Simulation summary

| Crystal | Space group | Theory | DOS near E$_F$ (about ±0.4 eV) [states/eV per atom] |
|---|---|---|---|
| monoclinic Zn$_2$SnPbAs$_2$Sb$_2$ | C2 | HSE06 hybrid DFT | 0.065 |